hexagonal SrGaPO (P6_3mc), at 300 K
functional: r2SCAN
κL ∥ a (within one 100 nm grain): 7.9 W/(m K)
lattice contribution to the thermal conductivity along b within one grain of size 100 nm: 7.9 W/(m K)
κL ∥ c (within one 100 nm grain): 3.6 W/(m K)

orthorhombic Ge2ON2 (Cmc2_1), hole carriers
functional: r²SCAN+SOC
absolute Seebeck coefficient S(T = 600 K) at doping level N = 1e+18 cm⁻³: 774 uV/K
absolute Seebeck coefficient S(T = 600 K) at doping level N = 1e+19 cm⁻³: 576 uV/K
absolute Seebeck coefficient S(T = 600 K) at doping level N = 1e+20 cm⁻³: 380 uV/K
absolute Seebeck coefficient S(T = 600 K) at doping level N = 1e+21 cm⁻³: 199 uV/K

Mo2Te3Se (P3m1)
functional: r²SCAN+rVV10
vibrational Helmholtz free energy at 50 K: 31 meV/atom
vibrational Helmholtz free energy at 100 K: 27 meV/atom
vibrational Helmholtz free energy at 200 K: 8 meV/atom
vibrational Helmholtz free energy at 298 K: -22 meV/atom
vibrational Helmholtz free energy at 600 K: -156 meV/atom
vibrational Helmholtz free energy at 1000 K: -394 meV/atom

Ta3S2 (Aem2), electrons
functional: HSE06+SOC
absolute Seebeck coefficient S(T = 900 K) at doping level N = 1e+18 cm⁻³: 7 uV/K
absolute Seebeck coefficient S(T = 900 K) at doping level N = 1e+19 cm⁻³: 4 uV/K
absolute Seebeck coefficient S(T = 900 K) at doping level N = 1e+20 cm⁻³: -24 uV/K
absolute Seebeck coefficient S(T = 900 K) at doping level N = 1e+21 cm⁻³: -50 uV/K